Computed values

HSE06 on r2SCAN geometries predicts that an O atom (bonded to 1 In and 2 Ga; 3.45 Å from the defect) at interstitial H (charge -1; as a hydroxyl; nearest metals In at 2.5 Å, Zn at 2.5 Å, In at 2.8 Å, Ga at 2.9 Å and In at 3.0 Å) in amorphous InGaZnO4 of low density (4.75 g/cm³) (remark: such values missed their lab check; a learned potential made the glass; metals trap two of the electrons, and in HSE06 such forms are almost never as stable as charge +1) has a nuclear quadrupole coupling constant C_Q of ¹⁷O of 5.42 MHz.